Computed values

With hybrid DFT (HSE06), we obtain for a vacancy–vacancy defect pair (VP–VIn) in cubic InP (#216) (charge -1, spin 1/2, about C3v symmetry, nucleus: P with 4 In at 2.56 Å, 6.33 Å from the atom with the most spin, mean of 3 alike) (remark: this charge is never the stable one; the isotropic part lacks core polarization) a ³¹P isotropic hyperfine interaction a$_{iso}$ of 17.4 MHz and a ³¹P anisotropic hyperfine coupling constant b (A∥ = a + 2b) of 2.25 MHz.